First-principles data

Within MVS, WMoBaO6 (P-31c) is found to have a DOS within ~0.4 eV of EF of 0.292 states/eV per atom, a spin polarization around the Fermi energy of 99.86 % and a largest single-site spin moment (m_max) of 1.614 μB.
Within r2SCAN+D3(BJ), ordered Hf0.5Ti0.5Te2 (P-1) is found to have a DOS within ~0.4 eV of EF of 0.382 states/eV per atom and a ΔE vs. P2/m order of -1.168 meV/atom.